{"formula": "Mn5Al8(231) surface", "sg": "I4/m", "case": "slab: large", "xc": "DFT (r2SCAN)", "r²SCAN adsorption energy of F [eV]": -1.26}
{"formula": "CuTi6N3S6(0001) surface", "sg": "P-31m", "case": "slab: large", "xc": "DFT (r2SCAN)", "r²SCAN adsorption energy of F [eV]": 0.09}
{"formula": "TiOs3Al2", "sg": "P-3m1", "case": "slab: large", "xc": "DFT (r2SCAN)", "r²SCAN adsorption energy of F [eV]": -1.31}
{"formula": "TiGeAs", "sg": "P4/nmm", "case": "(001) surface, slab: large", "xc": "DFT (r2SCAN)", "r²SCAN adsorption energy of F [eV]": -0.17}
{"formula": "pentaniobium trisilicide(213) surface", "sg": "I4/mcm", "xc": "DFT (r2SCAN)", "r²SCAN adsorption energy of F [eV]": -2.33}
{"formula": "Ir3CuAl4(110) surface", "sg": "Im-3m", "case": "slab: large", "xc": "DFT (r2SCAN)", "r²SCAN adsorption energy of F [eV]": -0.93}
{"formula": "Ta4Co3Au2", "sg": "I4/mmm", "case": "(001) surface, slab: large", "xc": "DFT (r2SCAN)", "r²SCAN adsorption energy of F [eV]": 0.30}
{"formula": "PdHfTi2S6", "sg": "Cm", "case": "(010) surface", "xc": "DFT (r2SCAN)", "r²SCAN adsorption energy of F [eV]": -0.35}